Task: estimate the rev-vdW-DF2 result for an ordered monolayer of the phosphonic acid C8H19O3P (R-PO(OH)2 → RPO3* + H2, R = octyl) on bare RuAl(110) (3.19 molecules per nm², 2 per cell) (remark: not checked against measurements; r2SCAN+rVV10's magnetism here may be an artefact).
Answer: surface work function prior to functionalisation 4.96 eV